First-principles data

gaseous ReO(OMe)⁺, quartet, cation of: methoxooxorhenium by PBE0-D3(BJ)//ωB97X-D3(BJ) (remark: the doublet is spin-contaminated, so the true gap may differ much) → electronic energy of the doublet relative to the quartet 0.56 eV
gaseous Co(SiCl3)⁺, quartet, rearranged, cation of: (trichlorosilyl)cobalt by ωB97M-V//ωB97X-D3(BJ) (remark: the doublet is spin-contaminated, so the true gap may differ much; a ground state's spin is unsure) → electronic energy of the doublet relative to the quartet 0.07 eV